Simulation summary

At the GFN1-xTB (tight binding) level, C₂Ge₆Si₇Sn in Imm2 shows an electronic density of states near the Fermi level (within about 0.4 eV) of 0.204 states/eV per atom. According to mBEEF, Sr substituting for Ca in CaCuSb in P63/mmc (1 in 8) has an electronic density of states near the Fermi level (within about 0.4 eV) of 0.175 states/eV per atom. At the GGA-PBEsol level, Ti3WAl2 in P4/mmm shows an electronic density of states near the Fermi level (within about 0.4 eV) of 0.726 states/eV per atom. According to r²SCAN, a Si dopant on a Pt site (Si_Pt) in A15 Nb₃Pt (1 in every 8 substituted) has an electronic density of states near the Fermi level (within about 0.4 eV) of 0.905 states/eV per atom.